* Pb3Sn3S2Se4 [P-3m1], +2.25% uniaxial strain along [1-100]: HISS+SOC energy relative to the unstrained cell 2.853 meV/atom, uniaxial stress, positive in tension 1.252 GPa